Calculated properties

| crystal | system | theory | remark | core-level Zr 3d5/2 binding energy (from the vacuum level of the adsorbate-free surface, calibrated to one measured line) [eV] |
|---|---|---|---|---|
| hydroxylated monoclinic ZrO2(-111) surface (4.5 bridging OH/nm²) | surface Zr atom (bonded to 6 O, and to O of the adsorbate; 1.2 Å below the adsorbate-free surface's top heavy atom) beside intact adsorbed AlMe2(OiPr), surface coverage 0.75 nm⁻² | HSE06 ΔSCF on r2SCAN+rVV10 geometries | its lab check passed, but had no case like this; its calibration, in a metal, may not carry over; a bond of the surface opens; less sure for a transition metal in a compound | 186.35 |